Computed values

crystal & space group & case & experimental value & theory & remark & result \\
\hline
Y2Sn3Sb & I41/amd & - & - & r2SCAN+rVV10 & - & net magnetic moment μ 0.00 Bohr magnetons per atom \\
PrSeBr & P2$_{1}$/c, monoclinic & - & - & r2SCAN+rVV10 & - & highest principal lattice thermal conductivity (LTC) at 300 K from an r2SCAN phonon BTE calculation 1.60 W/(m K) \\
MgIr$_{3}$ & P6$_{3}$/mmc, hexagonal & - & - & r²SCAN & - & E$_{form}$ -0.07 eV per atom \\
SrAg$_{4}$Cd (010) surface & Cmmm, orthorhombic & - & - & r²SCAN & - & E$_{surf}$ 0.76 J m⁻² \\
Y$_{4}$P$_{3}$S & R-3m, rhombohedral & - & - & r2SCAN+rVV10 & - & shear modulus of elasticity 66 GPa; E-modulus 159 GPa \\
vacancy-ordered double perovskite cesium hexachlorotungstate(IV) & Fm-3m, cubic & - & - & HSE & - & calculated direct band gap 1.49 eV \\
ZnCu$_2$B$_2$O$_6$ & No. 14 & - & - & r2SCAN+U & - & largest site-resolved magnetic moment 0.71 μ_B; volume magnetization μ$_{0M}$ 0.00 T; magnetic energy difference ΔE = E$_{other}$ − E$_{FM}$ (lowest-energy other order) -8 meV per magnetic atom \\
Bi$_{5}$Ir$_{2}$O$_{12}$ & C2/m, monoclinic & - & - & r2SCAN+rVV10 & the magnetic order is undecided & largest site-resolved magnetic moment 0.24 μ_B; volume magnetization μ$_{0M}$ 0.00 T; abs(P(E$_{F}$)) 0.00 %; magnetic energy difference ΔE = E$_{other}$ − E$_{FM}$ (lowest-energy other order) -6 meV per magnetic atom \\
RbSn$_{3}$As$_{3}$ & Pnma, orthorhombic & - & - & r²SCAN & - & calculated direct band gap 1.03 eV \\
Bi$_{2}$OSe$_{2}$ & P4/nmm, tetragonal & temperature: 600, carriers: holes, doping: 19 & - & strained cells' stresses (r2SCAN+rVV10) & - & longitudinal (P-wave) modulus fed into AMSET 98 GPa \\
CuSbTe & Pmn2$_{1}$, orthorhombic & - & - & the Boltzmann equation for a metal (r2SCAN, scaled by Ziman's formula, with PBEsol's spin-orbit correction) & - & phonon contribution to the resistivity at 77 K from Ziman's formula with the r2SCAN functional and any spin-orbit coupling (SOC) correction 7.94 micro-ohm cm \\
Cr3Si-type Nb$_{3}$Pt & - & - & - & r²SCAN & - & E$_{form}$ -0.46 eV per atom \\
CaFe2O4-type BaDy$_{2}$O$_{4}$ & - & - & - & r2SCAN0 & 4f moments left out & net magnetic moment μ 0.00 Bohr magnetons per atom \\
CaBi$_{2}$Te$_{4}$ & R-3m, rhombohedral & - & - & r2SCAN's bands fitted to HSE06's (with spin-orbit coupling) & - & HSE06+SOC band gap of the bands used 0.11 eV \\
FeB (iron monoboride) & Cmcm, orthorhombic & - & - & r²SCAN & - & principal plasma energy ratio ħω_p,mid/ħω_p,max 0.84; integrated solar absorptance A$_{sol}$ of an optically flat surface 43 %; negative of the ratio of the real to the imaginary part of the permittivity at 1064 nm 0.42; optical reflectivity at a wavelength of 1064 nm 66 %; polarization-dependent reflectance difference (1064 nm) 13 points \\
Mn$_{3}$As & Cmcm, orthorhombic & - & - & r²SCAN & - & net magnetic moment μ 0.00 Bohr magnetons per atom \\
Sc$_{2}$Ti$_{2}$O$_{7}$ & C2/c, monoclinic & - & - & r2SCANh & - & E$_{form}$ -3.57 eV per atom \\
Np$_{2}$NiIr$_{3}$ & R-3m, rhombohedral & - & - & r²SCAN & - & bulk elastic modulus 188 GPa \\
CuSb & P63/mmc & - & - & the Boltzmann equation for a metal (on r2SCAN's electron-phonon coupling, with PBEsol's spin-orbit correction) & - & r2SCAN electron mean free path at 300 K, including any spin-orbit correction 6.8 nm; ρ$_{ph}$(300 K) from r2SCAN with any SOC correction 14.67 micro-ohm cm; 300 K resistivity of 8-nm-wide square nanowires from r2SCAN, corrected for spin-orbit interaction where applicable 26.6 micro-ohm cm; Drude relaxation time at 300 K (r2SCAN, with any spin-orbit correction) 6.2 fs; ratio of the largest to the smallest principal resistivity 1.04; phonon-limited electrical resistivity at 300 K in the lowest-resistivity direction 14.27 micro-ohm cm \\
Sr3GaP3 & Cmce & - & - & HSE & - & calculated direct band gap 1.38 eV; calculated energy gap including spin-orbit interaction 1.37 eV \\
HfV$_{3}$O$_{9}$ & Cc, monoclinic & - & - & r2SCAN+U & - & volume per atom 13.7 Å^3/atom \\
Ca$_{2}$Zr$_{7}$O$_{16}$ & R-3, rhombohedral & - & - & r²SCAN & - & volume per atom 12.4 Å^3/atom \\
La$_{5}$AuIn$_{2}$ & I4/mcm, tetragonal & - & - & r²SCAN & - & calculated E$_{g}$ 0.00 eV \\
MnV2TeO7 & P-1 & - & - & r²SCAN & - & largest site-resolved magnetic moment 3.97 μ_B; volume magnetization μ$_{0M}$ 0.57 T; magnetic energy difference ΔE = E$_{other}$ − E$_{FM}$ (lowest-energy other order) 1 meV per magnetic atom \\
MgAl$_{2}$SiN$_{4}$ & Pmn2$_{1}$, orthorhombic & temperature: 300 & - & r²SCAN & - & lattice thermal conductivity κ$_{L}$ in the c direction at 300 K from the phonon BTE with the r2SCAN functional 107.44 W/(m K) \\
Zr$_{2}$Cd$_{3}$ & I4/mmm, tetragonal & - & - & r²SCAN & - & net magnetic moment μ 0.00 Bohr magnetons per atom \\
tetragonal SiS2 & I-42d & - & SiS2 (Ibam): density 2020 kg/m³ (298 K), cohesive energy 4.21 eV per atom (heats of formation) & r²SCAN & - & crystallographic density D$_{x}$ 2.28 g/cm3; E$_{compound}$ − E$_{competing}$ phases 22 meV atom⁻¹; cohesive energy 4.26 eV per atom \\
Na$_{2}$PtS$_{2}$ & Cmc2$_{1}$, orthorhombic & - & - & r2SCAN+rVV10 & - & lattice thermal conductivity along the a axis at 300 K from the Boltzmann transport equation with r2SCAN 7.16 W/(m K); κ$_{L}$ along b at 300 K (r2SCAN, phonon BTE) 1.34 W/(m K); lattice thermal conductivity κ$_{L}$ in the c direction at 300 K from the phonon BTE with the r2SCAN functional 1.21 W/(m K); κ-weighted median phonon MFP (r2SCAN, BTE, 300 K) 14.3 nm; directionally averaged lattice thermal conductivity κ$_{l}$ at 300 K for a monoisotopic composition (Peierls–Boltzmann equation, r2SCAN) 3.24 W/(m K); τ$_{4ph}$⁻¹/τ$_{tot}$⁻¹ for heat-carrying modes (r2SCAN-BTE, T = 300 K) 13.0 % \\
Cd$_{2}$Sn$_{2}$Bi$_{3}$P & C2, monoclinic & temperature: 300, mass of: Bi, mass: 121.8 & - & Boltzmann equation in r2SCAN+rVV10, with Bi's mass set to 121.8 & without scattering by electrons; metallic, and in good metals electrons carry most of the heat; the lattice part leaves out scattering by electrons, so may be too high & κ$_{l}$,b (300 K, BTE, r2SCAN, mass substitution on one element) 1.26 W/(m K); κ$_{L}$ along c at 300 K (r2SCAN BTE, mass of one atomic species changed) 1.17 W/(m K) \\
Sc$_{5}$Co$_{4}$Ag & P4/mmm, tetragonal & spin polarisation off & - & r²SCAN & - & bulk elastic modulus 115 GPa \\
SrLaMgTaO$_{6}$ & P2$_{1}$, monoclinic & temperature: 300, mass of: Sr, mass: 138.9 & - & Boltzmann equation in r2SCAN, with Sr's mass set to 138.9 & - & coherence fraction κ$_{C}$/(κ$_{P}$ + κ$_{C}$) at 300 K from r2SCAN BTE calculations with one element's mass modified 12.56 %; relative weight of four-phonon processes in the scattering of heat-conducting phonons at 300 K after changing the mass of one atomic species (r2SCAN Boltzmann transport) 5.9 %; phonon mean free path at 50% cumulative lattice thermal conductivity at 300 K (BTE, r2SCAN, one element's mass changed) 69.8 nm; lattice thermal conductivity along the a axis at 300 K from the Boltzmann transport equation in r2SCAN with the atomic mass of one element changed 3.78 W/(m K); κ$_{l}$,b (300 K, BTE, r2SCAN, mass substitution on one element) 3.52 W/(m K); κ$_{L}$ along c at 300 K (r2SCAN BTE, mass of one atomic species changed) 3.54 W/(m K) \\
Tl$_{3}$TaO$_{4}$ (21-30) surface & P6$_{3}$, hexagonal & - & - & r²SCAN & - & E$_{surf}$ 0.15 J m⁻² \\